DFT results

| Formula | Space group | Method | Onset of direct absorption at 1 per μm [eV] | Calculated onset above band gap [eV] | Onset of direct absorption at 10 per μm [eV] | Direct absorption at 589 nm [per μm] | Efficiency of an ideal solar cell 0.5 μm thick by direct absorption [%] |
|---|---|---|---|---|---|---|---|
| C6H4F3N | P212121 | r²SCAN+rVV10 shifted to the HSE06 gap | 4.75 | 0.07 | 4.91 | 0.00 | 0.0 |
| Ca3Na6P4S16 | R3m | r²SCAN shifted to the HSE06 gap | 3.82 | 0.37 | 4.75 | 0.00 | 0.2 |
| Al3Sr2O6F | P-1 | r²SCAN shifted to the HSE06 gap | 6.74 | 0.54 | 7.36 | 0.00 | 0.0 |
| VNaCs2O4 | P21/m | r²SCAN shifted to the HSE06 gap | 5.67 | 0.09 | 5.72 | 0.00 | 0.0 |
| Sr7SnB6O18 | R-3 | r²SCAN shifted to the HSE06 gap | 6.19 | 0.49 | 7.13 | 0.00 | 0.0 |
| orthorhombic perovskite SnSrO3 | Pnma | r²SCAN shifted to the HSE06 gap | 4.04 | 0.50 | 4.48 | 0.00 | 0.0 |
| C3H4ON2S | P-1 | r²SCAN+rVV10 shifted to the HSE06 gap | 3.91 | 0.11 | 3.99 | 0.00 | 0.1 |
| TaTlH2Cl8 | P-1 | r²SCAN+rVV10 shifted to the HSE06 gap | 3.56 | 0.00 | 3.64 | 0.00 | 1.0 |
| NiZnF4 | P-1 | r²SCAN+U shifted to the HSE06 gap | 5.73 | 0.28 | 6.90 | 0.00 | 0.0 |
| Mo2NaK3O8 | C2/c | r²SCAN shifted to the HSE06 gap | 6.06 | 0.08 | 6.15 | 0.00 | 0.0 |
| C16H14 | P21 | r²SCAN+rVV10 shifted to the HSE06 gap | 3.85 | 0.00 | 4.00 | 0.00 | 0.2 |
| Gd2CaK7B15O30 | R32 | r²SCAN shifted to the HSE06 gap | 6.75 | 0.73 | 7.86 | 0.00 | 0.0 |